compound & space group & case & functional & remark & total energy relative to the FM-initialised calculation [meV per Ni atom] \\
\hline
rhombohedral NiPt & R-3m & spin polarization neglected & r2SCAN & doubtful: it includes the strain energy of another functional's geometry & 206.0 \\
CsRbCdNiF6 & F-43m & no spin & r2SCAN & - & 1968 \\
MgNi2O4 & I41/a & spins alternating (001) planes & LDA & doubtful: it includes the strain energy of another functional's geometry & 19.40 \\
tetragonal Au2NiPd3 & P4/mmm & magnetic moments reversed on every other (100) plane & r2SCAN & doubtful: it includes the strain energy of another functional's geometry & 134.8 \\